Simulation summary

(001)-oriented AlFe2Ge surface (space group P4/mmm, No. 123), terminated by a half layer of Fe, with AlGe beneath
functional: DFT-r2SCAN
scalar surface stress ½ Tr f (positive if tensile): -1.0 N/m

(110)-oriented Al8Fe4Zr surface (space group I4/mmm, No. 139), terminated by a half layer of Fe, with 2 Al beneath
functional: DFT-r2SCAN
scalar surface stress ½ Tr f (positive if tensile): 0.8 N/m

(101)-oriented Al2LaZn2 surface (space group I4/mmm, No. 139), terminated by a half layer of La, with Al beneath
functional: DFT-r2SCAN
scalar surface stress ½ Tr f (positive if tensile): 0.9 N/m

(10-10)-oriented AlC3Ti4 surface (space group P6_3/mmc, No. 194), terminated by Al (out of Ti2AlC2), with 2 Ti (out of Ti4C2), 2 C (out of Ti2AlC2), Ti2Al (out of Ti2AlC2), Ti2C2 (out of Ti4C2), Ti2C2 (out of Ti2AlC2) and Ti2AlC2 beneath
functional: DFT-r2SCAN
scalar surface stress ½ Tr f (positive if tensile): 1.5 N/m

(001)-oriented GeIn2Te surface (space group I-42d, No. 122), terminated by a half layer of In, with GeTe beneath
functional: r2SCAN+rVV10
scalar surface stress ½ Tr f (positive if tensile): 0.4 N/m

(100)-oriented Cu3Au-type Pt3Sc surface, terminated by a half layer of Pt, with ScPt beneath
functional: DFT-r2SCAN
scalar surface stress ½ Tr f (positive if tensile): 1.2 N/m

(001)-oriented BBaMnO4 surface (space group Pnma, No. 62), O-terminated, with B, 2 O, Ba and O beneath
functional: r2SCAN+U
scalar surface stress ½ Tr f (positive if tensile): 1.0 N/m

RbAuO (space group I4/mmm), (101) surface, ending in half a plane of Rb over O
functional: DFT-r2SCAN
scalar surface stress ½ Tr f (positive if tensile): 0.2 N/m

(0001)-oriented GeSnTe2 surface (space group R-3m, No. 166), terminated by a half layer of Sn, with Te beneath
functional: r2SCAN+rVV10
scalar surface stress ½ Tr f (positive if tensile): 0.4 N/m

(110)-oriented Ni4Pt surface (space group I4/m, No. 87), Ni-terminated, with Ni and Pt beneath
functional: DFT-r2SCAN
scalar surface stress ½ Tr f (positive if tensile): 1.2 N/m

(01-12)-oriented AlFe3Ge surface (space group R-3m, No. 166), FeAl-terminated, with 2 Fe beneath
functional: DFT-r2SCAN
scalar surface stress ½ Tr f (positive if tensile): 0.2 N/m

(001)-oriented stannite Ag2CdSe4Sn surface, terminated by a half layer of Ag, with 2 Se beneath
functional: r2SCAN+rVV10
scalar surface stress ½ Tr f (positive if tensile): 0.3 N/m

(110)-oriented B1 yttrium mononitride surface, terminated by a half layer of YN, with YN beneath
functional: DFT-r2SCAN
scalar surface stress ½ Tr f (positive if tensile): 0.7 N/m

(101)-oriented EuPd2Sb2 surface (space group P4/nmm, No. 129), terminated by a half layer of Eu, with PdSb beneath
functional: DFT-r2SCAN
scalar surface stress ½ Tr f (positive if tensile): 0.8 N/m

rubidium chlorochromate (RbCrO3Cl) (space group P2_1/c, No. 14), (100) slab, Cl-terminated, with CrO beneath
functional: DFT-r2SCAN
scalar surface stress ½ Tr f (positive if tensile): 0.1 N/m

(100)-oriented CuDyO8W2 surface (space group P-1, No. 2), terminated by a half layer of CuO2, with O beneath
functional: DFT-r2SCAN
remark: 4f levels left out
scalar surface stress ½ Tr f (positive if tensile): 1.8 N/m

(101)-oriented AsErTe surface (space group Pnma, No. 62), ErTe-terminated, with Te beneath
functional: DFT-r2SCAN
remark: 4f levels left out
scalar surface stress ½ Tr f (positive if tensile): 0.8 N/m

(100)-oriented Bi3S3Se surface (space group P2_1/m, No. 11), Bi-terminated, with 2 S beneath
functional: r2SCAN+rVV10
scalar surface stress ½ Tr f (positive if tensile): -0.5 N/m

(11-20)-oriented Nb3S4 surface (space group P6_3/m, No. 176), terminated by a half layer of S, with Nb beneath
functional: DFT-r2SCAN
scalar surface stress ½ Tr f (positive if tensile): 1.7 N/m

(001)-oriented IrSm3 surface (space group Pnma, No. 62), Ir-terminated, with Sm beneath
functional: DFT-r2SCAN
scalar surface stress ½ Tr f (positive if tensile): -0.3 N/m

(100)-oriented CsHMnO10P3 surface (space group C2, No. 5), terminated by a half layer of O, with P, O, a half layer of O and O beneath
functional: r2SCAN+U
scalar surface stress ½ Tr f (positive if tensile): 0.7 N/m

(121)-oriented Au3In3Sr surface (space group Pmmn, No. 59), In-terminated, with 2 Au beneath
functional: DFT-r2SCAN
scalar surface stress ½ Tr f (positive if tensile): 1.0 N/m

(110)-oriented AuCu3-type In3Y surface (space group Pm-3m, No. 221), terminated by a half layer of In, with YIn beneath
functional: DFT-r2SCAN
scalar surface stress ½ Tr f (positive if tensile): 1.1 N/m

(110)-oriented Nb5Sb4 surface (space group I4/m, No. 87), Sb-terminated, with Nb beneath
functional: DFT-r2SCAN
scalar surface stress ½ Tr f (positive if tensile): -0.3 N/m